First-principles data

| Formula | Space group | Theory | Lattice constant a [Å] |
|---|---|---|---|
| TiMnFe4 | F-43m | GGA-PBEsol | 6.593 |